DFT results

Compound  Symmetry  System  Functional  Remark  Highest phonon wavenumber at q = 0 (without LO–TO splitting) [cm⁻¹]
TaHfAsP  P-6m2  -  MACE-MPA-0 (machine-learned potential)  without LO-TO splitting  340
MgCu2SiSe4  Pmn21  -1.2% uniaxial strain along [010]  DFT (r2SCAN)  without LO-TO splitting  419
2H-chromium disulfide  -  +3.6% shear strain between [11-20] and [0001]  DFT-LDA  without LO-TO splitting  533
AlGa2BSb4  P3m1  -2% biaxial strain in the (0001) plane  DFT (r2SCAN)  without LO-TO splitting  535
dizirconium carbide  P-3m1  -  DFT (r2SCAN)  without LO-TO splitting  541
In3GaAs3Sb  Pm  -  DFT (PBEsol)  without LO-TO splitting  224
α-rhombohedral boron  -  +1.5% uniaxial strain along [11-20]  DFT (r2SCAN)  without LO-TO splitting  1186
MgCd3Se4  I-42m  -  DFT (PBEsol)  without LO-TO splitting  276
Tl2VF4  I4/mmm  -  DFT (PBEsol)  without LO-TO splitting  464
BAl3Sb4  R3m  at 1.5 GPa  DFT (PBEsol)  without LO-TO splitting  553
Mg3RhGa2  Immm  -2% uniaxial strain along [100]  hybrid DFT (HSE06)  doubtful: it relaxed to a cell whose proportions differ from the given one's by over 8%; without LO-TO splitting  296
ZnRh  Pm-3m  -  DFT-LDA  without LO-TO splitting  241